Calculated properties

Crystal	Symmetry	Case	Functional	Result
Mo3B2	P4/mbm	(211)-oriented surface	r2SCAN meta-GGA	γ_surf 2.85 J m-2
TlGeS2	Pnma	-	GW (G0W0@r2SCAN)	computed energy band gap 2.56 eV
Sr2IrO5	Pnma	-	r2SCAN+rVV10	K_0 106 GPa
Ca2Fe7O11	C2/m	transition: Néel	HSE06 fit to orders	θ_CW (HSE06, fit to magnetic configurations) -280 K
RbSnS3	P-1	-	r2SCAN+rVV10	ρ 3.56 g/cc; formation energy with respect to competing phases 9 meV atom⁻¹; cohesive energy 3.54 eV per atom
Nb2TcOs	Fm-3m	-	derived from VASP (r2SCAN) and from the RPA on formation and cohesion (on r2SCAN's orbitals)	RPA correction to the DFT formation energy 0.043 eV per atom
OsSbTe	P2_1/c	-	an optimally tuned hybrid (PBE-based, with a spin-orbit correction)	excess of the minimum direct energy gap over E_g as predicted by the optimally tuned hybrid 0.29 eV
MgGaAlSe4	I-4	-	HSE06 hybrid DFT	computed energy band gap 3.27 eV